Calculated properties

At the DFT (r2SCAN) level, a (113) slab of LiCaB9 (P4/mmm) shows a surface energy of 1.98 J/m².
According to r2SCAN+rVV10, a (010) slab of PbCdBr4 (P2/c) has a surface energy of 0.31 J/m².
At the DFT (r2SCAN) level, a (111) slab of ZrPt (P4/nmm) shows a surface energy of 1.55 J/m².
At the DFT (r2SCAN) level, a (30-2) slab of Ba5Sn2O9 (C2) (remark: may be polar) shows a surface energy of 0.78 J/m².
At the r2SCAN+U level, a (101) slab of Ni4TiO6 (Fddd) shows a surface energy of 1.24 J/m².
At the DFT (r2SCAN) level, a (110) slab of BiAsO3 (P21212) shows a surface energy of 0.15 J/m².
According to r2SCAN+rVV10, a (0001) slab of Pb2MgCl6 (P-3) has a surface energy of 0.15 J/m².
At the r2SCAN+rVV10 level, a (001) slab of Ag2CdSnSe2S2 (P21) shows a surface energy of 0.49 J/m².